- bare W(110) surface, ordered monolayer of the phosphonic acid C12H27O3P (R-PO(OH)2 → RPO3H* + ½ H2, R = dodecyl), molecular coverage 3.54 nm⁻², 1 per periodic cell: rev-vdW-DF2 (remark: this kind of calculation missed its lab check) film thickness from the topmost atom of the uncoated substrate to the topmost atom of the monolayer, ignoring hydrogen 13.1 Å
- polar orthorhombic (Pca21) ZrO₂ with Ti on 9.38% of the cation sites, stress-free cell, one SQS of composition Zr₂₉Ti₃O₆₄, uniform +P to -P reversal, polar ↔ spacer layers: r²SCAN+rVV10 (remark: not checked against measurements; the band's highest image may be no saddle; another path to the same state is lower) ΔE_sw (switching barrier) 70.6 meV per formula unit
- vanadium-doped 2H-WSe₂ (P63/mmc) at a doping level of 3.2×10²⁰ atoms/cm³ (2% W-site substitution), layered crystal in bulk form, neutral dopant superlattice, r2SCAN+rVV10 cell parameters of the undoped host, SOC excluded: LAK on r²SCAN+rVV10 geometries (remark: not checked against measurements) free-hole-to-acceptor ratio p/N_A 1
- α-alumina, tin substituting for aluminum: HSE06 (remark: this method missed its lab check) highest stable charge state 1 e, lowest stable charge state -1 e